Simulation summary

* CaPd2In7 (I4/mmm), neutral Ca-on-Pd antisite, 30-atom cell: r²SCAN+D3(BJ) density of states within about 0.4 eV of the Fermi energy 0.357 states/eV per atom
* Fe₆GeSi (P4/mmm), neutral C interstitial, 32-atom host supercell: PBEsol density of states within about 0.4 eV of the Fermi energy 1.005 states/eV per atom, spin polarization near the Fermi level -45.76 %, cell spin magnetic moment 43.68 μ_B, maximum local spin moment 2.180 μ_B